CdI2-type magnesium diiodide, (10-11) surface plane, outermost layer I, subsurface Mg; r2SCAN+rVV10; surface energy σ: 0.28 J/m^2
alpha-quartz silicon(IV) oxide (P3221, no. 154), Al–B defect pair (Al_Si–B_Si); HSE06 hybrid DFT (remark: the host may rearrange around Al_Si–B_Si(+1); the host may rearrange around Al_Si–B_Si(0)); donor level (+1/0) above Ev: 0.18 eV; donor ionization energy (+1/0): 7.60 eV
Al4BaS7 (Pmn21, no. 31), Al-site vacancy (V_Al), 4b lattice site, (x, y, z) = (0.25, 0.18, 0.42), growth limit where this defect forms most easily; r2SCAN with HSE06 band edges; defect formation energy at mid-gap: 1.25 eV
elemental silicon, Se–Te defect pair (Se_Si–Te_Si); HSE06 hybrid DFT (remark: shallow levels aren't counted); maximum stable defect charge q: 2 e; most negative thermodynamically stable charge state: 0 e
TmIr3B2 (P6/mmm), (11-21) surface, ending in half a plane of Ir over TmIr2B2; r2SCAN meta-GGA; surface energy σ: 1.99 J/m^2
BiSbTe3 (P2/m, no. 10), Sb-on-Bi antisite (Sb_Bi), under the most favorable growth conditions for the defect; r2SCAN+rVV10 with HSE06 band edges; defect formation energy ΔHD,q (q = 0, EF = EV): 0.01 eV
SrBa3O4 (Cmmm, no. 65), Sr-on-Ba antisite (Sr_Ba), Wyckoff position 4f (0.25, 0.25, 0.5); r2SCAN with HSE06 band edges (remark: Its formation energy is below zero at every Fermi level, so either the crystal takes up this defect in bulk, or a competing phase that would limit it isn't listed); donor level (+1/0) above Ev: 0.05 eV; donor ionization energy (+1/0): 3.35 eV
TaNbMn2 (P4/mmm), (100) surface, ending in TaNb over 2 Mn; r2SCAN meta-GGA; work function φ: 4.41 eV
In4ZnP4S (R3m, no. 160), (01-120) surface plane, outermost layer In4ZnP4S, subsurface In4ZnP4S, from the bulk band edges; r2SCAN+rVV10; ionisation energy: 5.18 eV
chalcopyrite cadmium tin diarsenide; r2SCAN+rVV10; calculated energy gap: 0.00 eV; vs experiment: band gap 0.26 eV (chalcopyrite, 298 K)
Ge3SeS2 (P21/m, no. 11), N-on-Se substitution (N_Se); r2SCAN+rVV10 with HSE06 band edges; acceptor ionization energy (0/−1): 0.02 eV; acceptor level (0/−1) below Ec: 0.88 eV
rhombohedral AlBiO3, O-site vacancy (V_O); HSE06 hybrid DFT (remark: further charges may be stable); transition level (+2/0) above Ev: 2.85 eV; transition level (+2/0) below Ec: 1.29 eV; transition level (0/−2) above Ev: 3.78 eV; transition level (0/−2) below Ec: 0.36 eV